Calculations on an m-HfO2 (100) slab in vacuum (P21/c, 6 cation layers) (NH groups replacing surface oxygen one for one, 2 per 27 Å² on each face) with r2SCAN+rVV10 (remark: not checked against measurements) yield a cation-plane spacing d(1–2), numbered from the outermost plane, mean of top and bottom of 2.109 Å, a cation-plane spacing d(2–3), numbered from the outermost plane, mean of top and bottom of 2.770 Å and a cation-plane spacing d(3–4), numbered from the outermost plane, mean of top and bottom of 2.234 Å.